Calculations on tris(cyclopentadienyl)lanthanum adsorbed on a full inhibitor layer of aniline (bound by aniline + OH* → C6H6N* + H2O; 4.2 per nm²), less one molecule per cell, on a-HfO2 (6.7 OH/nm²) (simulation cell cross-section 1.19 nm²) with rev-vdW-DF2//r2SCAN+rVV10 (remark: not checked against measurements; one patch of a glass that a learned potential made) yield a molecular adsorption energy (negative if bound) of -0.94 eV.